Q: What does B3LYP-D4/C-PCM with 12 explicit outer waters give for aqueous [WO2(C6H5O)(OH)(H2O)2] (octahedral, singlet, ligand bound by 1 phenolic O; ligand, in any protonation state: phenolate)?
A: The mean bond length from W to the ligand's phenolic O is 1.956 Å, the average tungsten–oxo bond length is 1.752 Å, the mean W–OH bond distance is 1.930 Å, the mean W–O(water) bond distance is 2.251 Å, the number of H-bonds donated to outer-shell waters is 5 and the number of hydrogen bonds donated to the solute by outer-shell water molecules is 4.